Simulation summary

Calculations on monoclinic Ag2ZnSnSe2S2 (space group C2) with G0W0 from r²SCAN (with r²SCAN's spin-orbit coupling added) yield a theoretical min. direct gap (G0W0, incl. SOC) of 1.36 eV and a theoretical G0W0+SOC direct–fundamental gap difference of 0.00 eV. With G0W0 from r²SCAN (with r²SCAN's spin-orbit coupling added), we obtain for cubic Ba2ScSbO6 (space group Fm-3m) a theoretical min. direct gap (G0W0, incl. SOC) of 6.07 eV and a theoretical G0W0+SOC direct–fundamental gap difference of 0.00 eV. Calculations on monoclinic palladium sulfite (space group P2_1/m) with G0W0 from r²SCAN (with r²SCAN's spin-orbit coupling added) yield a theoretical min. direct gap (G0W0, incl. SOC) of 3.00 eV and a theoretical G0W0+SOC direct–fundamental gap difference of 0.21 eV. Calculations on monoclinic P4O3S6 (space group P2_1/m) with G0W0 from r²SCAN yield a theoretical min. direct gap (G0W0, incl. SOC) of 5.25 eV and a theoretical G0W0+SOC direct–fundamental gap difference of 0.00 eV. With G0W0 from r²SCAN (with r²SCAN's spin-orbit coupling added), we obtain for RbAuTe (space group Pmma) a theoretical min. direct gap (G0W0, incl. SOC) of 2.00 eV and a theoretical G0W0+SOC direct–fundamental gap difference of 0.13 eV. Calculations on monoclinic mercurous nitrate (space group P2_1) with G0W0 from r²SCAN (with r²SCAN's spin-orbit coupling added) yield a theoretical min. direct gap (G0W0, incl. SOC) of 5.22 eV and a theoretical G0W0+SOC direct–fundamental gap difference of 0.00 eV. Calculations on chalcopyrite lithium gallium telluride with G0W0 from r²SCAN (with r²SCAN's spin-orbit coupling added) yield a theoretical min. direct gap (G0W0, incl. SOC) of 2.81 eV and a theoretical G0W0+SOC direct–fundamental gap difference of 0.09 eV. With G0W0 from r²SCAN (with r²SCAN's spin-orbit coupling added), we obtain for rhombohedral Al6Ge5 (space group R-3c) a theoretical min. direct gap (G0W0, incl. SOC) of 1.11 eV and a theoretical G0W0+SOC direct–fundamental gap difference of 0.29 eV. With G0W0 from r²SCAN (with r²SCAN's spin-orbit coupling added), we obtain for cubic Sr6ZrSe8 (space group Fm-3m) a theoretical min. direct gap (G0W0, incl. SOC) of 3.36 eV and a theoretical G0W0+SOC direct–fundamental gap difference of 0.00 eV. With G0W0 from r²SCAN, we obtain for monoclinic C6O3N6 (space group P2_1) a theoretical min. direct gap (G0W0, incl. SOC) of 5.48 eV and a theoretical G0W0+SOC direct–fundamental gap difference of 0.13 eV. With G0W0 from r²SCAN (with r²SCAN's spin-orbit coupling added), we obtain for monoclinic ZnC5PO3NH6Cl2 (space group P2_1/c) a theoretical min. direct gap (G0W0, incl. SOC) of 6.38 eV and a theoretical G0W0+SOC direct–fundamental gap difference of 0.02 eV. Calculations on rhombohedral GaAlSb2 (space group R3m) with G0W0 from r²SCAN (with r²SCAN's spin-orbit coupling added) yield a theoretical min. direct gap (G0W0, incl. SOC) of 0.98 eV and a theoretical G0W0+SOC direct–fundamental gap difference of 0.00 eV.